{"compound": "AlNb2C MAX phase(10-10)", "space_group": "No. 194", "system": "5.4 Å thick film", "method": "r2SCAN", "remark": "doubtful: it includes the strain energy of another functional's geometry", "surface formation energy [J m⁻²]": 2.72}
{"compound": "WSSe", "system": "neutral S vacancy in a sheet, 36-atom cell", "method": "PBE", "remark": "doubtful", "E_vac − E_CBM [eV]": 4.48}
{"compound": "MoReS4", "space_group": "Pm", "method": "r2SCAN+SOC", "density of states within about 0.2 eV of the Fermi energy [states/eV per atom]": 0.445}
{"compound": "NiPtCoFe", "space_group": "No. 25", "method": "PET-OMat-S (machine-learned potential)", "polycrystalline shear modulus in the Voigt-Reuss-Hill approximation [GPa]": 72.20, "VRH Young's modulus [GPa]": 190.6, "VRH Poisson's ratio": 0.320, "isotropic aggregate VP [km s⁻¹]": 4.703, "polycrystalline transverse sound velocity [km s⁻¹]": 2.419, "θD from the mean sound velocity [K]": 348.5}
{"compound": "ordered Hf0.75Zr0.25O2", "space_group": "No. 10", "system": "point defect v(Hf)^0 (site 2 of 2), periodic cell with 24 atoms", "method": "PBE", "remark": "doubtful", "highest spin magnetic moment among all atomic sites [μ_B]": 0.624}
{"compound": "Zn2MgS2Se(11-20)", "space_group": "No. 156", "system": "7.8 Å thick film", "method": "PBEsol+D3(BJ)", "E_vac − E_CBM [eV]": 3.61}
{"compound": "MoW2S4Se2", "space_group": "No. 156", "system": "point defect v(Se)^0 (site 1 of 2), relative to the pure elements, supercell of 36 atoms", "method": "PBE+D3(BJ)", "E_f [eV]": 2.80}
{"compound": "Al4CuPt(100)", "space_group": "No. 97", "system": "9.2 Å thick film", "method": "PBE", "work function φ [eV]": 4.16}
{"compound": "ordered Ga0.5Al0.5P(11-20)", "space_group": "No. 156", "system": "9.6 Å thick film", "method": "LDA", "surface formation energy [J m⁻²]": 0.96}
{"compound": "InLiS2(11-20)", "space_group": "No. 160", "system": "5.6 Å thick film", "method": "MACE-MPA-0 (machine-learned potential)", "surface formation energy [J m⁻²]": 0.43}
{"compound": "BiTeI", "space_group": "No. 156", "system": "ultrathin sheet, number of layers: 1", "method": "LDA", "directionally averaged hole effective mass (harmonic mean) [m₀]": 0.699}
{"compound": "AlGa3In2Sb6", "space_group": "No. 156", "system": "point defect v(In)^0 (site 2 of 2), relative to the pure elements, supercell of 36 atoms", "method": "SevenNet-0 (machine-learned potential)", "E_f [eV]": 1.10}